We ran r²SCAN on the (130) surface of Hf3CBi [Cmcm] and found that its surface energy per unit area is 1.22 J m-2.

When Na on Ge's site in Ge4TeSe3 [Pmn21] is calculated with a hydrogen-like model (on r2SCAN+rVV10's band mass) (remark: a hydrogen-like estimate), the E_A − E_V is 0.00 eV and the ionisation energy of the defect's deepest level with respect to the closer band edge is 0.00 eV.

We ran r2SCAN+rVV10 on OsSc2Zn [P4/mmm] and found that its bulk modulus B_0 is 115 GPa.

When a neutral Se-site vacancy (V_Se) in Cu2SSe2Sn [Cmc21] (Se-rich) is calculated with r²SCAN, the formation energy is 1.30 eV.

We ran r2SCAN+rVV10 on cubic zirconium nitride and found that its E_surf for the lowest-energy termination of the most easily formed face is 1.83 J m-2 and its Φ (lowest-energy face, lowest-energy termination) is 2.18 eV.

We ran r²SCAN on Ag2GeHgS2Te2 [P1] and found that its bulk modulus B_0 is 42 GPa.

When BaLiSb [P63/mmc] is calculated with r²SCAN, the bulk modulus B_0 is 32 GPa.

We ran r2SCAN+rVV10 on the C14 Laves phase Re2Y(10-11) surface and found that its work function φ is 3.16 eV.